First-principles data

Within r²SCAN+rVV10, orthorhombic AlSbSe3 (Cmc21) is found to have a mean Bader effective charge QB of Al of 2.20 e, a mean Bader effective charge QB of Sb of 1.06 e and a mean Bader effective charge QB of Se of -1.09 e.